First-principles data

CsCl in F-43m by PBE+D3 => ΔE relative to the CsCl-type structure 147.4 meV/atom